ordered Hf$_{0.5}$Zr$_{0.5}$O$_{2}$ (Pc, #7), defect pair of a Sr substitutional on Hf and a H interstitial, polar orthorhombic phase, Hf and Zr in alternate (001) planes, charge -3
functional: r²SCAN
remark: such values missed their lab check, which had only other elements; the frozen core may make Hf's shifts 10 to 20% too large
initial-state Hf 4f binding-energy shift from the perfect crystal (one atom 2.6 Å from the defect's centre): -0.37 eV
initial-state Hf 4f binding-energy shift from the perfect crystal (one atom 3.7 Å from the defect's centre): -0.35 eV

bare β-Si3N4(0001), C atom (in C3H7O; bonded to H, O and 2 C) of reacted iPrOH (split into C3H7O (on Si) and H (on N)), coverage 0.67 per nm²
functional: r2SCAN ΔSCF on r2SCAN+rVV10 geometries
remark: not checked against measurements; the surface is metastable, as it has a lower form; other products may be lower
core-level C 1s binding-energy shift (relative to C bonded to H, O and 2 C in gaseous iPrOH): -0.70 eV
initial-state part of the C 1s shift (relative to C bonded to H, O and 2 C in gaseous iPrOH): 0.53 eV
final-state (screening) part of the C 1s shift (relative to C bonded to H, O and 2 C in gaseous iPrOH): -1.23 eV

Ru(EtCp)2 adsorbed on bare Ge(100), with buckled dimers (p(2×2)), coverage 0.78 per nm², intact
functional: r2SCAN+rVV10
remark: partly dissociated, with a bond stretched by over 18%
shortest bond from adsorbate Ru to surface Ge: 2.54 Å
shortest bond from adsorbate C to surface Ge: 2.30 Å
largest change in Ru-C bond length on adsorption: 1.592 Å
largest change in C-C bond length on adsorption: 0.064 Å

O vacancy with added NH near the interface of SiO2 on Si(001) (model 2), 1.4 Å into the amorphous SiO2 from interface 1
functional: HISS
remark: one site in one model; shallow levels aren't counted
stable charge across the gap of Si: 0.00 e

Dy2O3 (Ia-3), Sc on Dy's site, on the 8a site with 6 O neighbours at a mean 2.28 Å, with chemical potentials relative to the elements of 0 eV for Sc and 0 eV for Dy
functional: r2SCAN with HSE06 band edges
remark: the guest's 4f shell is frozen; not checked against measurements
formation energy with Fermi level at valence band top (charge 0): 0.14 eV
formation energy with Fermi level at valence band top (charge -2): 11.50 eV
formation energy with Fermi level in mid gap: 0.14 eV

cubic Ta (Im$\bar{3}$m, #229), randomly distributed Cu_Ta substitutional defects, 6.0 per 100 lattice sites
functional: r2SCAN on PBEsol geometries
rough share of the projected density of states at the Fermi level (on Ta): 98 %
rough share of the projected density of states at the Fermi level (on Cu): 2 %

Si$_{2}$Cl$_{6}$ adsorbed on chlorinated rutile TiO$_{2}$(110) with 2.6 terminal and 2.6 bridging Cl per nm², coverage 0.87 per nm², intact
functional: r2SCAN+rVV10
shortest bond from adsorbate Cl to surface Ti: 3.19 Å
largest change in Si-Cl bond length on adsorption: 0.031 Å
largest change in Si-Si bond length on adsorption: 0.005 Å

•Ge≡Ge3 defect near the Al$_{2}$O$_{3}$/Ge(001) interface, 0.6 Å into the Ge from interface 2, the lower (001) face of Ge against Al2O3, total charge 0, reaction: Ge• + H2 → Ge-H + H
functional: r²SCAN
remark: one path at one site in one model; an end point may not be fully relaxed; not checked against measurements
reaction energy from separated reactants to separated products: 1.66 eV

free monolayer of h-BN, one impact of a neutral 25 eV Ar atom, incident along the normal, aimed at a point 0.1 Å from the highest B atom, on a line that passes 0.10 Å from B at the top and 1.38 Å from N at the top, slab at 0 K, depths below the host's highest atom, negative above it
functional: r2SCAN molecular dynamics
remark: one trajectory, not a mean
distance from the projectile to its nearest atom (at 1.2 fs): 3.47 Å
distance from the projectile to its nearest atom (at 7.1 fs): 2.82 Å
distance from the projectile to its nearest atom (at 13 fs): 2.19 Å
distance from the projectile to its nearest atom (at 19.1 fs): 1.62 Å
distance from the projectile to its nearest atom (at 24.4 fs): 1.39 Å
distance from the projectile to its nearest atom (at 32.8 fs): 1.89 Å

in-plane migration of the substitutional W plus Al-site vacancy pair along the Σ3 (111)[1$\bar{1}$0] symmetric tilt boundary of IrAl with the CsCl structure
functional: RPBE
remark: not checked against measurements
segregation energy from the same defect in bulk IrAl (negative if bound): -0.69 eV

Y- and V-codoped o-HfO$_{2}$ (Pca2₁), Y at 9.38% and V at 9.38% of the cation sublattice, stress-free, one quasi-random Hf26Y3V3O64 cell, uniform polarization reversal through the tetragonal structure
functional: GGA-PBEsol
remark: the same calculation in r2SCAN+rVV10 missed its lab check; real films switch at far lower fields
intrinsic coercive field from the path's steepest slope (forward): 20.7 MV/cm
intrinsic coercive field from the path's steepest slope (backward): 13.3 MV/cm

amorphous Ga-Zn mixed oxide with a molar Ga-to-Zn ratio of 2:1, H atom (of a hydroxyl; nearest O at 0.966 and 2.19 Å; its O has Ga at 1.88 Å (which has 5 O), Zn at 2.09 Å (5 O)) at interstitial H (charge -1; as a hydroxyl; nearest metals Ga at 2.4 Å, Zn at 2.7 Å, Ga at 2.7 Å, Ga at 3.0 Å and Zn at 3.1 Å)
functional: HSE06 on r2SCAN geometries
remark: such values missed their lab check, which had only other elements; a learned potential made the glass; metals trap two of the electrons
quadrupole coupling C_Q of ²H: 0.298 MHz
field-gradient asymmetry η: 0.03

amorphous In-Ga mixed oxide with a molar In-to-Ga ratio of 1:1, In atom (bonded to 6 O; to 5 O without the defect; 3.93 Å from the defect) at an O vacancy (charge +2; the missing O was bonded to 3 In and 1 Ga; nearest metals In at 2.4 Å, In at 2.4 Å, Ga at 2.5 Å, In at 2.6 Å and Ga at 3.1 Å)
functional: LAK on r2SCAN geometries
remark: such values missed their lab check, which had only other elements; a learned potential made the glass; includes a lasting rearrangement of the glass
quadrupole coupling C_Q of ¹¹⁵In: -279 MHz

a single Sb adatom on bare CoSi2(111), ending in a Si-Co-Si trilayer
functional: rev-vdW-DF2
remark: the same calculation in r2SCAN+rVV10 missed its lab check on barriers
hopping diffusion barrier in the easiest direction: 0.550 eV

gaseous NbOCl2, name: dichlorooxoniobium
functional: binary-encounter-Bethe (BEB) theory on G0W0 levels//ωB97X-D3(BJ)
remark: not checked against measurements
peak total electron-impact ionization cross section: 12.5 Å²
electron energy at the peak of the ionization cross section: 75 eV

4H-SiC, defect pair of a Cl substitutional on C and a C interstitial, on the hexagonal site of C, net spin 1 μB at charge 0 and 0 μB at charge -1
functional: HSE
remark: it has rearranged away from the named sites
transition level above valence band (0/-1): 2.91 eV
transition level below conduction band (0/-1): 0.23 eV

amorphous phase of La$_{2}$Si$_{2}$O$_{7}$, one triplet O2 molecule, at one cell's lowest site, centred 2.67 Å from the nearest atom of the undisturbed glass, closest contact O to O 2.65 Å, at rest
functional: r2SCAN+rVV10
remark: a learned potential made the glass; the search can miss sites where the gas takes an electron or reacts
Bader charge of the molecule: -0.06 e
share of the free molecule's spin that stays on it: 0.97
bond length in the molecule: 1.224 Å
largest displacement of an atom of the glass: 0.11 Å
strain energy of the glass: 0.07 eV

the aqueous cleavage of the Sn-O bond of Sn(OH)3-OZn(OH)(H2O)2 (a cluster model of an oxide of In, Ga, Zn or Sn, such as IGZO or ITO) by oxalic acid, 3 further explicit waters, etchant at 1 mol/L, a path on which the metal first binds the new group
functional: ωB97M-V/C-PCM//B3LYP-D4
remark: this method missed its lab check; the metal has fewer neighbors than in many solids, so may react far more easily than its film; the metal may hold too few waters; ωB97M-V's barriers on metals are below measured ones; forms with a further bridge, which can be much lower, were left out
Gibbs energy barrier at 25 °C (largest rise from the reactants or any minimum reached first): 85.7 kJ/mol
log10 of the Eyring rate per bond in s⁻¹ (25 °C, 1 mol/L of etchant): -2.2

HF$_{2}$⁻-induced Si–Si cleavage of SiF$_{3}$-SiH$_{2}$SiH$_{3}$ in water (cluster model for Si), 3 further explicit waters, etchant at 1 mol/L, associative path
functional: ωB97M-V/C-PCM//B3LYP-D4
remark: this method missed its lab check
Gibbs energy of the reactant complex relative to the separated reactants (25 °C): 23.1 kJ/mol
Gibbs energy of the first intermediate relative to the separated reactants (adduct, 25 °C): -12.0 kJ/mol
Gibbs energy of the second transition state relative to the separated reactants (Si-F forms and H transfer, 25 °C): 8.8 kJ/mol
Gibbs energy of the second intermediate relative to the separated reactants (adduct, 25 °C): 1.1 kJ/mol
Gibbs energy of the third transition state relative to the separated reactants (Si-Si breaks and H transfer, 25 °C): 46.9 kJ/mol
Gibbs energy of the product complex relative to the separated reactants (25 °C): -147.5 kJ/mol

near-interface Zn_Hf in an a-HfO$_{2}$/a-InGaZnO$_{4}$ stack, 0.5 Å into the amorphous HfO2 from interface 2, at a site bonded to 8 O
functional: TASK
remark: one site in one model; the glass itself may hold the carrier; includes a wider rearrangement of the stack; involves a charge at which the stack's own anions bond to each other; not converged with the cell's size; the same calculation in HSE06 missed its lab check
transition level above valence band of amorphous InGaZnO4 (+2/0): 0.37 eV

trigonal niobium nitride Nb$_{2}$N (P$\bar{3}$1m, #162), O bound to the N vacancy, the lowest of the inequivalent N sites, O next to 6 Nb, including the vacancy's formation, O taken from H2O with release of H2, removed N referred to the pure element
functional: r²SCAN
remark: not checked against measurements
solution energy (without zero-point energy): 1.74 eV
solution energy (with zero-point energy): 1.51 eV

polar Pca2₁ HfO$_{2}$ with cation-site Y and anion-site H fractions of 6.25% and 3.12% respectively, stress-free, one quasi-random Hf30Y2O62H2 cell
functional: DFT-LDA
remark: not checked against measurements
calculated band gap (counting any defect levels): 4.2 eV

a-In–Ga–Zn–O with cation ratio In:Ga:Zn = 1:2:1, Zn atom (bonded to 4 O; 3.95 Å from the defect) at interstitial H (charge -1; as a hydroxyl; nearest metals In at 2.6 Å, In at 2.6 Å, Ga at 2.7 Å, Ga at 2.8 Å and Ga at 3.0 Å)
functional: r²SCAN
remark: not checked against measurements; a learned potential made the glass; metals trap two of the electrons, and in HSE06 such forms are almost never as stable as charge +1; includes a lasting rearrangement of the glass; without the cell's charged background, about 0.2 eV higher per unit of positive charge; with the core hole its sign may differ
initial-state Zn 1s binding-energy shift (relative to its element's mean in the defect-free film): -0.39 eV
initial-state Zn 1s binding-energy shift (relative to the same atom without the defect): -0.63 eV

bulk SnF$_{4}$ crystal (I4/mmm), etch reaction SnF4(s) + 2 H2O(g) → SnF2(OH)2(g) + 2 HF(g)
functional: RPBE//r2SCAN+rVV10
remark: only r2SCAN+rVV10 has a lab check's verdict
overall reaction energy per atom removed: 0.77 eV

reaction Pt(CH3)2(CO)2* → Pt(CH3)(CO)2* + CH3* on Si-terminated PtSi(011) (axes b < a < c) precovered with 5.7 I per nm², 1.58 nm² cell
functional: rev-vdW-DF2
remark: the surface itself rearranges; the layer rearranges into a higher form than its reference, and a lower one may exist
Pt-C distance in the transition state (breaking bond): 2.33 Å
magnitude of the transition state's imaginary frequency (rigid slab): 173 cm-1
net Bader charge on the adsorbate in the transition state: -0.19 e
zero-point correction to the forward barrier: -0.04 eV

beta-Ga$_{2}$O$_{3}$ (C2/m, #12), defect pair of a Ca substitutional on Ga and a Cl substitutional on O, charge 0, on the Ga site with 6 O at 1.94 to 2.07 Å and the O site with 3 Ga at 1.84 to 1.94 Å, atom: Ca with 5 O at 2.12 to 2.30 Å and 1 Cl at 2.55 Å, part of the defect
functional: r²SCAN
Bader charge of Ca (ground state): 1.54 e

single Ga atom adsorbed on monolayer WS$_{2}$
functional: r2SCAN+rVV10
remark: this method missed its lab check on metal adatoms
adsorption energy from the free atom (negative if bound): -0.987 eV

amorphous Ga-Zn mixed oxide with a molar Ga-to-Zn ratio of 1:1, O atom (bonded to 3 Ga; 3.12 Å from the defect) at an O vacancy holding one H (charge -1; as H on metal; the missing O was bonded to 2 Ga and 1 Zn; nearest metals Zn at 1.7 Å, Ga at 1.9 Å, Zn at 2.5 Å, Zn at 3.0 Å and Ga at 3.1 Å)
functional: r²SCAN
remark: not checked against measurements; a learned potential made the glass; metals trap two of the electrons; includes a lasting rearrangement of the glass; without the cell's charged background, about 0.2 eV higher per unit of positive charge; with the core hole its sign may differ
initial-state O 1s binding-energy shift (relative to its element's mean in the defect-free film): 0.24 eV
initial-state O 1s binding-energy shift (relative to the same atom without the defect): -0.03 eV

a-In–Ga–Zn–O with cation ratio In:Ga:Zn = 1:4:1, O atom (bonded to 3 Ga and 1 Zn; 2.35 Å from the defect) at interstitial H (charge -1; as H on metal; nearest metals In at 1.8 Å, Ga at 2.2 Å, Ga at 2.5 Å, Ga at 2.7 Å and In at 2.8 Å)
functional: HSE06 on r2SCAN geometries
remark: such values missed their lab check; a learned potential made the glass; usually not the lowest form at this charge; includes a lasting rearrangement of the glass
quadrupole coupling C_Q of ¹⁷O: -4.16 MHz

amorphous In-Ga mixed oxide with a molar In-to-Ga ratio of 2:1, O atom (bonded to 3 In; to 3 In and 1 Ga without the defect; 2.35 Å from the defect) at an O vacancy (charge +2; the missing O was bonded to 2 In and 1 Ga; nearest metals Ga at 2.0 Å, In at 2.2 Å, In at 2.6 Å, In at 3.0 Å and Ga at 3.4 Å)
functional: r²SCAN
remark: such values missed their lab check; a learned potential made the glass
quadrupole coupling C_Q of ¹⁷O: 2.51 MHz
field-gradient asymmetry η: 0.39

near-interface N_O in an a-Al$_{2}$O$_{3}$/a-InGaZnO$_{4}$ stack, 6.6 Å into the amorphous InGaZnO4 from interface 2, at a site bonded to 2 Ga + 1 In + 1 Zn
functional: HSE
remark: one site in one model; the glass itself may hold the carrier; includes a wider rearrangement of the stack; not converged with the cell's size; an unsure charge correction; this method missed its lab check; includes rebonding
mass-weighted displacement ΔQ between the charge states (+5/-1): 37.4 amu^½ Å

single-layer SnSe with the SnS-type structure, at -4% biaxial strain, in a form that is relaxed from a start with the two planes slid opposite ways, and the metals close together between the chalcogens, on the polar form's lattice
functional: r²SCAN
remark: not checked against measurements
energy relative to the polar form: 207.29 meV per 4-atom cell